Calculated properties

gas-phase dissociative ionization e⁻ + TiEtCl2 → TiCl2 + C2H5⁺ + 2 e⁻
functional: ωB97M-V//ωB97X-D3(BJ)
remark: not checked against measurements
reaction threshold energy from thermochemistry at 0 K: 10.30 eV

β-Si3N4(0001) with 6.0 NH2 and 6.0 NH per nm², etch step (*N)2SiF2 + MeOH(g) → (*N)SiF2(OCH3) + *NH (MeOH breaking the Si-N back bond; once the site has reacted with 1 HF; the site also has a dative bond to *NH2), 1.50 nm² cell
functional: RPBE//r²SCAN+rVV10
remark: r2SCAN+rVV10 missed its lab check on barriers
E$_{a}$ (from the adsorbed state): 2.40 eV
transition state energy E$_{TS}$ referenced to the free reactants: 2.21 eV

amorphous In-Ga-Zn-O (In:Ga:Zn = 3:1:2), O atom (bonded to 1 In, 2 Ga and 1 Zn; 3.41 Å from the defect) at interstitial H (charge +1; as a hydroxyl; nearest metals Zn at 2.5 Å, Ga at 2.5 Å, In at 2.6 Å, In at 2.8 Å and In at 2.9 Å)
functional: HSE06 on r²SCAN geometries
remark: such values missed their lab check; a learned potential made the glass; the sign means little, as η is near 1
¹⁷O quadrupolar coupling constant C_Q: -2.87 MHz

wurtzite AlN containing 41.7 at.% indium relative to total cations, zero stress, single Al$_{28}$In$_{20}$N$_{48}$ SQS, homogeneous polarization switching via the nonpolar h-BN-like phase
functional: PBEsol
remark: the same calculation in r2SCAN+rVV10 missed its lab check; real films switch at far lower fields
ideal coercive field from the steepest point of the switching energy profile, forward: 32.9 MV/cm
intrinsic E$_{c}$ from the steepest slope of the path (backward): 33.6 MV/cm

hexagonal gallium nitride, complex of an interstitial H atom and a Ga vacancy (H$_{\mathrm{i}}$–V$_{\mathrm{Ga}}$), charge +1, spin 3/2, about Cs symmetry, nucleus: Ga with 4 N at 1.93 to 1.94 Å, 1.94 Å from the atom with the most spin, mean of 2 alike, the higher in isotropic coupling's size of 2 such
functional: r²SCAN on HSE06 geometries
remark: a state with opposed spins is lower; the ground state is unsure; the isotropic part lacks core polarization; in a test radical the isotropic part was over 25% off the all-electron value
gallium-69 contact hyperfine constant: -37.4 MHz
axial hyperfine coupling constant b of ⁶⁹Ga (with A∥ = a + 2b): -0.37 MHz

a-InGaZnO$_{4}$ cooled at a rate of 270 × 10¹² K/s, In atom (bonded to 6 O; 3.04 Å from the defect) at interstitial H (charge -1; as a hydroxyl; nearest metals Ga at 2.3 Å, Ga at 2.6 Å, In at 2.9 Å, Ga at 2.9 Å and Zn at 3.0 Å)
functional: HSE06 on r²SCAN geometries
remark: such values missed their lab check, which had only other elements; a learned potential made the glass; metals trap two of the electrons, and in HSE06 such forms are almost never as stable as charge +1; includes a lasting rearrangement of the glass
C_Q(¹¹⁵In): 176 MHz

amorphous In-Zn mixed oxide with a molar In-to-Zn ratio of 1:3, O atom (neighbours Zn at 1.98 Å (which has 4 O), In at 2.06 Å (5 O), Zn at 2.07 Å (4 O), In at 2.17 Å (5 O); 3.47 Å from the defect) at an O vacancy (charge +2; the missing O was bonded to 1 In and 3 Zn; nearest metals Zn at 1.7 Å, In at 2.0 Å, Zn at 2.6 Å, Zn at 3.1 Å and Zn at 3.2 Å)
functional: r²SCAN with half a core hole
remark: such values missed their lab check; a learned potential made the glass
defect-induced shift of the same atom's O K-edge onset: -0.32 eV
O K-edge absorption centroid shift relative to the same atom without the defect: 0.27 eV

amorphous In-Ga-Zn-O (In:Ga:Zn = 3:2:1), Ga atom (with a share of the trapped electrons; neighbours O at 1.85, 1.89 and 1.92 Å; nearest metal In at 2.69 Å; 1.4 Å from the defect) at an O vacancy (charge 0; the missing O was bonded to 3 In and 1 Ga; nearest metals Ga at 1.4 Å, In at 1.8 Å, In at 2.3 Å, In at 2.9 Å and Ga at 3.7 Å)
functional: r2SCAN
remark: not checked against measurements; a learned potential made the glass; the structure isn't a minimum in HSE06; with the core hole its sign may differ
initial-state Ga 1s core-level binding energy shift relative to the Ga average in the defect-free film: 0.04 eV
initial-state gallium 1s core-electron binding energy minus that of the same atom without the defect: 0.07 eV

Si dangling orbital (•Si≡Ge2Si) in the near-interface region of HfO$_{2}$/SiO$_{2}$ on (001)-oriented Si$_{0.75}$Ge$_{0.25}$ strained to the Si lattice, 0.6 Å into the Si0.75Ge0.25 from interface 4, the lower (001) face of Si0.75Ge0.25 against SiO2, total charge 0, reaction: Si-H → bare Si + H on a nearby anion
functional: r²SCAN + harmonic transition-state theory
remark: one path at one site in one model; only H's modes are counted; no tunnelling; the same calculation in HSE06 missed its lab check
k$_{H}$/k$_{D}$ for the forward reaction at 125 °C: 0.7
k$_{H}$/k$_{D}$ for the forward reaction at 400 °C: 1.0

O-covered Cu(100) at a coverage of 11.8 O atoms/nm², starting from the clean surface, reaction 1/2 O2(g) → O(surface), 1.01 nm² surface cell
functional: r²SCAN+rVV10
remark: this method missed its lab check; a rebuilt layer, which a real surface needn't reach
ΔE$_{r}$ averaged over coverage from 0 to this value: -1.73 eV
mean differential reaction energy over the coverage step from 7.9 per nm² to this coverage: -1.06 eV

Si-Ge bond oxidation in SiGe (modeled as a SiH$_{2}$(OH)-GeH$_{3}$ cluster) by peracetic acid (PAA) in aqueous solution, 3 extra explicit H2O, [etchant] = 1 M, multistep oxidation pathway
functional: r²SCAN-D4/SMD//B3LYP-D4
remark: this method missed its lab check; in ωB97M-V/SMD it lies below a neighboring minimum, so is no barrier from that side
ΔG‡ of TS2 (2 H transfers) measured from the separated reactants at 25 °C: 50.7 kJ/mol

gas-phase dissociation Cu(OtBu) → Cu + OtBu
functional: PBE0-D3(BJ)//ωB97X-D3(BJ)
remark: not checked against measurements
bond dissociation energy D_0: 2.42 eV